First-principles data

1. CaMgTeSe [P21/m]: DD-RSH-CAM with spin-orbit coupling theoretical band gap 2.68 eV
2. CsTaO3 (cesium tantalum oxide) [P21/c]: HSE theoretical band gap 5.86 eV